Within rev-vdW-DF2, the reaction Pt(CH3)3(Cp)* → Pt(CH2)(CH3)2(Cp)* + H* on Si-terminated PtSi(011) (axes b < a < c) precovered with 5.7 I per nm² (1.58 nm² cell) (remark: this method missed its lab check on clean surfaces' barriers) is found to have an ETS − E(gas-phase reactant) of 1.92 eV.
the surface reaction MoO2Br2(ad) → MoO2Br(ad) + Br(ad) on the Si termination of tetragonal MoSi2(112) in the presence of preadsorbed Si (16.9 atoms per nm²) (1.24 nm² cell) was studied in RPBE//rev-vdW-DF2 (remark: the layer has a lower arrangement that the search missed; the surface itself rearranges; counts from the reactant's rearranged layer; the top may be too high, as its layer is in a higher form than the reactant's; the top lies below the separated reactants or products), where its ETS − E(gas-phase reactant) equals -1.13 eV and its transition-state destabilisation relative to the clean surface, both energies referenced to the gas (positive = less stable) equals 0.19 eV.